Computed values

1. Mg6ZnGa2 (space group P-62m): LDA (remark: doubtful: it includes the strain energy of another functional's geometry) ΔEf -0.11 eV/atom
2. Mg2Y3In (space group Cmmm): MACE-MPA-0 (machine-learned potential) ΔEf -0.27 eV/atom
3. Sc2VAlO6 (space group R3): AM05 (remark: doubtful: it includes the strain energy of another functional's geometry) ΔEf -3.07 eV/atom
4. HfPtTe4 (space group C2/m): RPA@r²SCAN ΔEf -0.56 eV/atom